Simulation summary

an N dangling bond (backed by two Si) near the interface of SiO2 on Si3N4 (model 2), 5.1 Å into the amorphous Si3N4 from interface 1; TASK (remark: one site in one model; shallow levels aren't counted); stable charge state q at EF = EV (amorphous Si3N4) 0.00 e; q at EF = E_CBM of amorphous Si3N4 -1 e